Computed values

- In2MoO6 [P4_2/mnm]: an optimally tuned hybrid (PBE-based, with a spin-orbit correction) computed difference between the minimum direct gap and the fundamental gap with the optimally tuned hybrid functional 0.00 eV
- rock-salt CaO [Fm-3m]: an optimally tuned hybrid (PBE-based) computed difference between the minimum direct gap and the fundamental gap with the optimally tuned hybrid functional 0.44 eV, tuned fraction of short-range exact exchange 28.0 %, position variance ⟨r²⟩ − ⟨r⟩² of the tuning Wannier function 1.14 Å²